DFT results

Compound	System	Method	Remark	Result
[Sn(H₂O)₆]⁴⁺(aq)	octahedral, singlet	ωB97M-V/SMD//B3LYP-D4 with no outer waters	-	HOMO energy -14.300 eV; LUMO energy (may be a diffuse state) -1.283 eV; continuum solvation energy -3456.5 kJ/mol; dipole moment (about the center of mass) 4.66 D
HfO₂(-111) (monoclinic, fluorinated, F coverage 18.3 nm⁻²)	surface Hf atom (bonded to 5 F, and to F of the adsorbate; 0.1 Å above the adsorbate-free surface's top heavy atom) beside reacted F2 (split into 2 × F (on Hf)), coverage 0.76 per nm²	HSE06 ΔSCF on r²SCAN+rVV10 geometries	its lab check passed, but had no case like this; the surface is metastable, as it has a lower form; its calibration, in a metal, may not carry over; other products may be lower; less sure for a transition metal in a compound	core-level Hf 4f7/2 binding energy (from the vacuum level of the adsorbate-free surface, calibrated to one measured line) 26.09 eV